{"compound": "monoclinic TiCu₇Al₅", "space_group": "C2, monoclinic", "system": "neutral vacant copper site (site 3 of 3), simulation box of 26 atoms", "method": "MGGAC", "density of states N(E) averaged over approximately EF ± 0.4 eV [states/eV per atom]": 0.364}